DFT results

Task: estimate the r²SCAN with HSE06 band edges result for a Ni_In center in ordered In0.25Al0.75P [P-43m, cubic] (atomically ordered alloy, each species in equilibrium with its pure elemental phase) (remark: not checked against measurements).
Answer: defect formation enthalpy with the Fermi energy at midgap 1.56 eV and defect charge state q (E_F at midgap) -1 e